DFT results

rev-vdW-DF2//r2SCAN+rVV10 run on BCl₃ on an initially clean (100) surface of Si₀.₅Ge₀.₅ with tilted (buckled) dimers in a p(2×2) arrangement, coverage 0.82 per nm², reacted: split into BCl2 (on Ge) and Cl (on Si), 1 B-Cl bond opened (remark: the same calculation in r2SCAN+rVV10 missed its lab check; one random arrangement of the alloy; other products may be lower) finished: ΔE_ads, reactive, from the gas phase (exothermic < 0) = -1.64 eV
r2SCAN+rVV10 run on GeH₄ adsorbate on a clean NiAl(110) substrate, coverage 1.08 per nm², reacted: split into GeH3 (on Ni) and H (on Ni), 1 Ge-H bond opened (remark: this method missed its lab check; other products may be lower) finished: ΔE_ads, reactive, from the gas phase (exothermic < 0) = -1.41 eV
rev-vdW-DF2 run on HF adsorbed on bare Ta(110), coverage 0.81 per nm², reacted: split into F (on Ta) and H (on Ta), 1 F-H bond opened (remark: the same calculation in r2SCAN+rVV10 missed its lab check; other products may be lower) finished: ΔE_ads, reactive, from the gas phase (exothermic < 0) = -2.87 eV
r2SCAN+rVV10 run on HBr adsorbed on Si(100)-(2×1) with one NH₂ and one H per dimer, all NH₂ on the same side of the row, coverage 0.85 per nm², reacted: split into Br (unbound) and H (on N), 1 Br-H bond opened (remark: not checked against measurements; other products may be lower) finished: ΔE_ads, reactive, from the gas phase (exothermic < 0) = -1.07 eV
RPBE-D3//r2SCAN+rVV10 run on adsorbed ClF₃ on a bare β-Ga₂O₃ (010) surface, coverage 0.73 per nm², reacted: split into Cl (on O) and 3 × F (on Ga), 3 Cl-F bonds opened (remark: not checked against measurements; the surface is metastable, as it has a lower form; other products may be lower) finished: ΔE_ads, reactive, from the gas phase (exothermic < 0) = -5.29 eV
rev-vdW-DF2 run on NH2 adsorbed on TiN(111), with a full layer of NH in the places of the next N, coverage 1.08 per nm², reacted: NH3 (with H from the surface, unbound) (remark: not checked against measurements; an idealized termination; other products may be lower) finished: ΔE_ads, reactive, from the gas phase (exothermic < 0) = -2.35 eV
RPBE-D3//r2SCAN+rVV10 run on SiMe3(OEt) adsorbed on bare α-MoO3(010), coverage 0.77 per nm², reacted: split into SiC4H11O (on O) and CH3O (with O from the surface, unbound), 1 Si-C bond opened (remark: not checked against measurements; other products may be lower) finished: ΔE_ads, reactive, from the gas phase (exothermic < 0) = -0.39 eV
rev-vdW-DF2 run on SiMeCl3 adsorbed on Ru(0001), with a quarter layer of O in hcp hollows (2×2), coverage 0.99 per nm², reacted: split into SiCH3Cl (on O and Ru) and 2 × Cl (on Ru), 2 Si-Cl bonds opened (remark: not checked against measurements; other products may be lower) finished: ΔE_ads, reactive, from the gas phase (exothermic < 0) = -2.49 eV